DFT results

According to LAK on r²SCAN geometries, a Zn atom (neighbours O at 1.91, 1.94 and 1.95 Å; nearest metal Ga at 3.03 Å; 2.52 Å from the defect) at an O vacancy holding one H (charge 0; as H on metal; the missing O was bonded to 1 In and 2 Zn; nearest metals Zn at 1.8 Å, In at 2.2 Å, Zn at 2.5 Å, Zn at 2.8 Å and Zn at 3.0 Å) in amorphous 1:3:6 indium-gallium-zinc oxide (remark: not checked against measurements; a learned potential made the glass; it may ionize in a larger cell; the isotropic part lacks core polarization; this form is never the stable one in HSE06) has an isotropic ⁶⁷Zn hyperfine coupling of 111 MHz, a principal ⁶⁷Zn hyperfine value (smallest in size) of 103 MHz, a principal ⁶⁷Zn hyperfine value (middle in size) of 105 MHz and a principal ⁶⁷Zn hyperfine value (largest in size) of 124 MHz. At the rev-vdW-DF2 level, the SiF adsorbate layer on the Si termination of HfSi(210) (axis convention b < c < a) (lateral cell area: 1.07 nm²) (remark: at best metastable in rev-vdW-DF2) shows a work function (0.9 per nm²) of 4.63 eV and a mean Bader charge per adsorbate (0.9 per nm²) of -0.51 e. At the HSE06 ΔSCF on r²SCAN+rVV10 geometries level, a C atom (in C9H21O3Ti; bonded to 3 H and C; one of 6 alike) of the adsorbed product of the step N-H* + Ti(OiPr)4 → N-Ti(OiPr)3* + iPrOH on β-Si3N4(0001) with 6.0 NH2 and 6.0 NH per nm² (coverage 0.67 per nm²) (remark: its lab check passed, but had no case like this; the product may have lower forms) shows a core-level C 1s binding energy (from the vacuum level of the adsorbate-free surface, calibrated to one measured line) of 289.22 eV. According to RPBE-D3//r²SCAN+rVV10, CH2 adsorbed on amorphous Al2O3 with 7.2 OH per nm² (coverage 0.90 per nm², reacted: CH3 (with H from the surface, on O)) (remark: not checked against measurements; one small patch, and a learned potential made the glass; the surface is metastable, as it has a lower form; other products may be lower) has a reactive adsorption energy from the gas (negative if exothermic) of -3.93 eV. According to harmonic transition-state theory on rev-vdW-DF2, the reaction SiH(CH3)3* → SiH(CH3)2* + CH3* on Ir(111) (remark: this method missed its lab check on barriers; it probably has a faster way to split) has a log10 of the forward rate constant in s⁻¹ (200 °C) of 1.0, a log10 of the forward rate constant in s⁻¹ (300 °C) of 2.8, a log10 of the forward rate constant in s⁻¹ (400 °C) of 4.0, a log10 of the backward rate constant in s⁻¹ (300 °C, per site at unit coverages) of -4.0 and a log10 of the reaction probability per collision from the gas (300 °C) of -8.5. At the rev-vdW-DF2 with HSE06 band edges level, a germanium-for-silicon substitution (GeSi) in FeSi-type ruthenium monosilicide (P213) (Δμi = 0 for all elements, relative to the elemental phases) (remark: an unsure finite-size correction; not checked against measurements) shows a formation energy with Fermi level in mid gap of 0.84 eV and a most stable charge with Fermi level in mid gap of 0.00 e. At the r²SCAN-D4//ωB97X-D3(BJ) level, the gas-phase reaction Al(C2H5)3 + HI → Al(C2H5)2I + C2H6 shows a reaction enthalpy at 298 K of -175.8 kJ/mol. At the r²SCAN + a Boltzmann size-effect model level, SnAuCu (I4/mmm) (J ∥ [1-10] on (110), single crystal, Fuchs-Sondheimer-type diffuse surfaces with p = 0) (remark: not checked against measurements; its bulk resistivity comes from a calculation that missed its lab check) shows a thin-film resistivity at 295 K (5 nm thick) of 17.3 μΩ cm, a thin-film resistivity at 295 K (10 nm thick) of 13.2 μΩ cm and a thin-film resistivity at 295 K (20 nm thick) of 11.1 μΩ cm. According to unimolecular rate theory on ωB97M-V//PBE0-D3(BJ), gaseous Si(CH3)3(OCH(CH2N(CH3)2)(CH3)) (10 Pa in 100 Pa of N2) (remark: this method missed its lab check on main-group rates; faster routes may be missing) has a log10 of an upper bound on the total one-step unimolecular decomposition rate in s⁻¹ (100 °C) of -22.7, a log10 of an upper bound on the total one-step unimolecular decomposition rate in s⁻¹ (200 °C) of -13.8, a log10 of an upper bound on the total one-step unimolecular decomposition rate in s⁻¹ (300 °C) of -7.6, a log10 of an upper bound on the total one-step unimolecular decomposition rate in s⁻¹ (400 °C) of -3.2 and a temperature at which an upper bound on the total one-step unimolecular decomposition rate reaches 0.01 s⁻¹ of 435 °C. At the PBE0-D3(BJ) level, the gas-phase reaction CoCl2 → CoCl + Cl shows a reaction enthalpy at 298 K of 417.9 kJ/mol and a reaction entropy at 298 K and 1 bar of 122 J/(mol K). According to PBEsol ΔSCF on r²SCAN+rVV10 geometries, a C atom (bonded to 3 H and Si; one of 2 alike) of intact adsorbed SiMe2(NMe2)2 on bare Cu(111) (coverage 1.14 per nm²) (remark: its lab check passed, but had no case like this; the hole is probably overscreened in this small cell) has a core-level C 1s binding energy (from the Fermi level, calibrated to one measured line) of 284.66 eV. At the DFT (r2SCAN) level, substitutional titanium (Ti_In) with additional hydrogen near the a-HfO2/a-In2O3 heterointerface (distance from interface 1 into the amorphous In2O3: 3.0 Å) (remark: one site in one model; the glass itself may hold the carrier; the same calculation in HSE06 missed its lab check) shows a transition level above valence band of amorphous In2O3 (+4/+2) of 0.45 eV. At the optB88-vdW//r²SCAN+rVV10 level, the reaction HfCl4 → HfCl3* + Cl* at a full inhibitor layer of 3-hexyne (bound by hexyne → C6H9* + ½ H2; 3.2 per nm²) on Ru(0001) (clean surface) (slab cell with a surface area of 1.57 nm²) (remark: not checked against measurements) shows a reaction energy (from the separated reactants to the adsorbed products) of 0.21 eV. At the DFT (PBEsol) level, polar orthorhombic (Pca21) Hf0.5Zr0.5O2 with Ga on 6.25% of the cation sites and compensating vacancies on 1.56% of the O sites ((001) film, -1% biaxial strain, Hf15Zr15Ga2O63 SQS cell, single domain, axis 1 = long axis, axis 3 ∥ P (fluorite reference)) (remark: not checked against measurements) shows an elastic constant C11 of 366 GPa, an elastic constant C22 of 386 GPa, an elastic constant C33 of 397 GPa, an elastic constant C23 of 140 GPa, an elastic constant C13 of 116 GPa and an elastic constant C12 of 162 GPa. At the harmonic transition-state theory on optB88-vdW//rev-vdW-DF2 level, SiH2N(C(CH3)(NCH(CH3)2))(CH(CH3)2)* → iPr-amd* + SiH2* on the Ni/Si-terminated NiSi(111) surface (iPr-amd: N,N'-diisopropylacetamidinate) (remark: the same calculation in rev-vdW-DF2 missed its lab check on barriers) shows a log10 of the forward rate constant in s⁻¹ (200 °C) of 4.6, a log10 of the forward rate constant in s⁻¹ (300 °C) of 5.9, a log10 of the forward rate constant in s⁻¹ (400 °C) of 6.9 and a log10 of the backward rate constant in s⁻¹ (300 °C, per site at unit coverages) of 2.5. According to PBEsol + Boltzmann transport with a constant relaxation time, Ga7Co2Mg3 (C2/c) (relaxed using the r2SCAN functional, a the shortest axis and b the longest) (remark: the same calculation in r2SCAN missed its lab check on Hall coefficients for a constant mean free path; so anisotropic that a polycrystal's value can lie far from the mean) has an ordinary weak-field Hall coefficient at 295 K (negative if electron-like) (averaged over directions) of 1.15 ×10⁻¹⁰ m³/C. According to DFT (r2SCAN), polar orthorhombic (Pca21) Hf0.5Zr0.5O2 with Y on 6.25% of the cation sites and compensating vacancies on 1.56% of the O sites (biaxially strained (-3%) (001) film, single Hf15Zr15Y2O63 SQS, coherent polarization reversal, O-crossing path through Pbcm (cation planes traversed)) (remark: the same calculation in r2SCAN+rVV10 missed its lab check; real films switch at far lower fields) has an intrinsic coercive field from the path's steepest slope (forward) of 18.1 MV/cm and an intrinsic coercive field from the path's steepest slope (backward) of 16.7 MV/cm. At the ωB97X-D3(BJ) level, gaseous HfCl2(NMe2)2 (name: dichlorobis(dimethylamido)hafnium) shows a zero-point energy of 4.533 eV. According to rev-vdW-DF2//r²SCAN+rVV10, the reaction O-H* + HfBr4 → O-HfBr3* + HBr (first ligand exchange) on hydroxylated monoclinic HfO2(-111), with 2.3 terminal OH and 2.3 bridging OH per nm² (1.31 nm² cell) (remark: not checked against measurements) has an adsorption energy before reaction (negative if bound) of -2.22 eV. According to optB88-vdW//rev-vdW-DF2, the Al(CH3)Br2 adsorbate on the Al/Sc-terminated Al3Sc(111) facet (remark: the same calculation in rev-vdW-DF2 missed its lab check; some starts fell apart, so it may be short-lived) has an adsorption energy (negative if bound) of -1.94 eV and a formation energy (against Al(s), HBr(g), CH4(g) and H2(g)) of -3.70 eV. At the HSE06 on r²SCAN geometries level, a Zn atom (neighbours O at 1.97, 1.97 and 2.07 Å; nearest metal Ga at 2.79 Å; 1.37 Å from the defect) at an O vacancy (charge +1; the missing O was bonded to 1 Ga and 3 Zn; nearest metals Zn at 1.4 Å, Ga at 1.6 Å, Ga at 3.2 Å, Zn at 3.2 Å and Ga at 3.6 Å) in amorphous In-Ga-Zn oxide (In:Ga:Zn = 1:3:2) (remark: not checked against measurements; a learned potential made the glass; the isotropic part lacks core polarization; this form is never the stable one in HSE06) shows an isotropic ⁶⁷Zn hyperfine coupling of 340 MHz, a principal ⁶⁷Zn hyperfine value (smallest in size) of 328 MHz, a principal ⁶⁷Zn hyperfine value (middle in size) of 329 MHz and a principal ⁶⁷Zn hyperfine value (largest in size) of 364 MHz. At the DFT (r2SCAN) level, an In atom (bonded to 5 O; to 6 O without the defect; 2.41 Å from the defect) at an O vacancy (charge +2; the missing O was bonded to 3 In and 1 Ga; nearest metals In at 2.4 Å, In at 2.4 Å, In at 2.7 Å, Ga at 3.0 Å and Ga at 3.5 Å) in indium gallium oxide (amorphous, 3 In per 1 Ga) (remark: not checked against measurements; a learned potential made the glass; includes a lasting rearrangement of the glass; without the cell's charged background, about 0.2 eV higher per unit of positive charge; with the core hole its sign may differ) shows an initial-state In 1s binding-energy shift (relative to its element's mean in the defect-free film) of 0.14 eV and an initial-state In 1s binding-energy shift (relative to the same atom without the defect) of -0.14 eV. At the r²SCAN-D4/SMD//B3LYP-D4 level, the oxidative attack of aqueous HO2⁻ on the Si–Ge bond of the SiH(OH)2–GeH3 cluster model of SiGe (microsolvated by 3 additional H2O, c(etchant) = 1 mol/L, oxidation in multiple steps) (remark: this method missed its lab check; the change with temperature is unreliable; ωB97M-V's barriers for Ge and SiGe are far above those from measured etch rates) shows a log10 of the Eyring rate per bond in s⁻¹ (80 °C, 1 mol/L of etchant) of 8.0. At the ωB97M-V/SMD//B3LYP-D4 level, the fourth transition state in the aqueous cleavage of the Si-Ge bond of SiH(GeH3)F-GeH3 (a cluster model of SiGe) by HF2⁻ (3 further explicit waters, etchant at 1 mol/L, associative path; at this point: 2 H transfers) shows an intrinsic atomic orbital charge on the central Si of 1.40 e and an intrinsic atomic orbital charge on the leaving Ge of -0.32 e. At the hybrid DFT (HSE06) level, a C dangling bond (backed by three Si) with added F near the interface of nitrided SiO2 on the polar faces of 4H-SiC (1.0 Å into the 4H-SiC from interface 2, the C face, (000-1), of 4H-SiC against nitrided SiO2) (remark: one site in one model; shallow levels aren't counted; a lower structure may be missing) shows a stable charge across the gap of 4H-SiC of 0.00 e. At the scalar-relativistic Hartree-Fock level, the strontium–cesium neutral-atom pair in isolation (lowest state found, E(AB) − E(A) − E(B)) (remark: not checked against measurements) shows an interaction energy (0.35 Å apart) of 8175.0 eV, an interaction energy (0.4 Å apart) of 5605.2 eV, an interaction energy (0.45 Å apart) of 4010.7 eV, an interaction energy (0.5 Å apart) of 2982.9 eV, an interaction energy (0.6 Å apart) of 1745.7 eV and an interaction energy (0.7 Å apart) of 1040.4 eV. At the PBE0-D3(BJ) on r²SCAN+rVV10 geometries level, one Ne atom in amorphous SiOCN containing 11 atomic percent hydrogen (modeled as Si40O40N18C10H14) (one cell's bottleneck, ring composition 8 Si, 1 C, 2 N, 5 O, center 2.13 Å from the nearest unperturbed host atom, shortest guest–host distance 2.23 Å (Ne–H)) (remark: not checked against measurements; the glass is a bond-switching model) shows a barrier to permeation (highest point of the easiest path through the glass, relative to the free gas) of 0.10 eV and a barrier to diffusion (highest point of the easiest path through the glass, relative to the lowest site) of 0.19 eV. According to r²SCAN+rVV10, an α-In2Se3-type monolayer of In2Se3 (at -2% biaxial strain, in a form with sixfold metals and the middle anion centred (AbCaB), on the polar form's lattice) (remark: not checked against measurements) has an energy relative to the polar form of 11.00 meV per 5-atom cell. According to ωB97M-V//ωB97X-D3(BJ), the addition MoOCl3(g) + CH3OH(g) → Mo(CH3O)(OH)Cl3(g) (remark: not checked against measurements) has an activation enthalpy at 298 K (from separated reactants, doublet path) of 67.4 kJ/mol. According to rev-vdW-DF2//r²SCAN+rVV10, the reaction Zn* + BCl3(g) → [1 B in Zn's place, with 1 Cl adsorbed]* + ZnCl2(g) at a top Zn atom (originally bonded to 3 O) on bare wurtzite ZnO(10-10) (1.34 nm² cell) (remark: not checked against measurements) has a reaction energy of the conversion of -2.95 eV. At the B3LYP-D4/C-PCM level, the intermediate in the aqueous cleavage of the Si-F bond of Si(OSiH3)3-F (a cluster model of fluorinated SiO2) by acid hydrolysis with H3O⁺ (3 further explicit waters, etchant at 1 mol/L, associative path; at this point: adduct) shows a Si-F distance (bond to the leaving group) of 1.682 Å. At the r²SCAN+rVV10 level, the reaction Hf(NMe2)4 → C8H23HfN4* + H* (by C-H scission; Hf(NMe2)4 = tetrakis(dimethylamido)hafnium) at a full inhibitor layer of acetic acid (bound by AcOH → C2H3O2* + ½ H2; 6.8 per nm²) on Co(0001) (clean surface) (slab cell with a surface area of 1.47 nm²) (remark: not checked against measurements; the inhibitors move aside, over an unknown barrier) shows a transition-state energy (relative to the separated reactants) of 1.38 eV and an activation barrier (from the adsorbed state) of 1.86 eV.